First-principles data

## Ir3Co5 (Cmm2)
PET-OMat-S (machine-learned potential) results
Voigt–Reuss–Hill shear modulus: 118.2 GPa
E_Hill: 286.4 GPa
Hill-averaged Poisson ratio: 0.212
longitudinal wave velocity of the polycrystalline aggregate: 4.695 km/s
aggregate shear-wave velocity V_S: 2.839 km/s
Θ_D (elastic): 404.4 K

## SnPbSSe (No. 160)
DFT-LDA results
Voigt–Reuss–Hill shear modulus: 36.08 GPa
E_Hill: 90.53 GPa
elastic stiffness constant C11: 106.9 GPa
elastic stiffness constant C12: 30.96 GPa
elastic stiffness constant C13: 46.68 GPa
elastic stiffness constant C33: 90.70 GPa

## MgCu2-type BaPd2, on the lattice of BaRh2
GGA-PBE results
Voigt–Reuss–Hill shear modulus: 33.47 GPa
E_Hill: 90.02 GPa
elastic stiffness constant C11: 129.6 GPa
elastic stiffness constant C12: 80.11 GPa
elastic stiffness constant C44: 40.96 GPa
Hill-averaged Poisson ratio: 0.345

## cubic PbTiO3 (No. 221)
BLYP results
Voigt–Reuss–Hill shear modulus: 88.64 GPa
E_Hill: 226.1 GPa
elastic stiffness constant C11: 266.1 GPa
elastic stiffness constant C12: 118.7 GPa
elastic stiffness constant C44: 100.3 GPa
observed: C11 234 GPa (cubic paraelectric, 783 K), C44 62 GPa (cubic paraelectric, 783 K); PbTiO3 (P4mm): Young's modulus 81 GPa (298 K)